First-principles data

We ran DFT-PBE on TbCoPb (Pmc21) (remark: 4f levels left out) and found that its calculated E_g sampled on the k-grid (possibly larger than the full-zone gap, set to 0 when less than 0.1 eV) is 0.00 eV. When ordered Na0.25Li0.75FeO2 (#2) is calculated with PBE+U, the calculated E_g sampled on the k-grid (possibly larger than the full-zone gap, set to 0 when less than 0.1 eV) is 2.49 eV. When MgCrB3O7 (#67) is calculated with PBE+U, the calculated E_g sampled on the k-grid (possibly larger than the full-zone gap, set to 0 when less than 0.1 eV) is 3.57 eV. We ran DFT-PBE on Cr2Cu9Sb3 (#6) and found that its calculated E_g sampled on the k-grid (possibly larger than the full-zone gap, set to 0 when less than 0.1 eV) is 0.00 eV. We ran PBE+U on Ba2ScMn3O7 (#47) and found that its calculated E_g sampled on the k-grid (possibly larger than the full-zone gap, set to 0 when less than 0.1 eV) is 0.00 eV. When SmCrGe3 (#194) is calculated with DFT-PBE (remark: 4f levels left out), the calculated E_g sampled on the k-grid (possibly larger than the full-zone gap, set to 0 when less than 0.1 eV) is 0.00 eV. We ran PBE+U on CuNiTi2F11 (C2/m) and found that its calculated E_g sampled on the k-grid (possibly larger than the full-zone gap, set to 0 when less than 0.1 eV) is 0.33 eV. When Pr4NiCd (F-43m) is calculated with DFT-PBE (remark: 4f levels left out), the calculated E_g sampled on the k-grid (possibly larger than the full-zone gap, set to 0 when less than 0.1 eV) is 0.00 eV. When Li2VF6 (#136) is calculated with PBE+U, the calculated E_g sampled on the k-grid (possibly larger than the full-zone gap, set to 0 when less than 0.1 eV) is 2.18 eV. When BaFe2V2O9 (#36) is calculated with PBE+U, the calculated E_g sampled on the k-grid (possibly larger than the full-zone gap, set to 0 when less than 0.1 eV) is 1.95 eV. We ran DFT-PBE on Nd12Mn6Ga (#204) (remark: 4f levels left out) and found that its calculated E_g sampled on the k-grid (possibly larger than the full-zone gap, set to 0 when less than 0.1 eV) is 0.00 eV. We ran DFT-PBE on RbCaCr4As4 (P4/mmm) and found that its calculated E_g sampled on the k-grid (possibly larger than the full-zone gap, set to 0 when less than 0.1 eV) is 0.00 eV. When LiLaMnO4 (#129) is calculated with DFT-r2SCAN, the calculated E_g sampled on the k-grid (possibly larger than the full-zone gap, set to 0 when less than 0.1 eV) is 0.34 eV. When Cs2KCoO3 (P21/c) is calculated with DFT-r2SCAN, the calculated E_g sampled on the k-grid (possibly larger than the full-zone gap, set to 0 when less than 0.1 eV) is 1.04 eV. We ran DFT-PBE on Ba2Co2Pd3Al4 (#64) and found that its calculated E_g sampled on the k-grid (possibly larger than the full-zone gap, set to 0 when less than 0.1 eV) is 0.00 eV. We ran PBE+U on V5Bi3O14 (Cm) and found that its calculated E_g sampled on the k-grid (possibly larger than the full-zone gap, set to 0 when less than 0.1 eV) is 0.00 eV.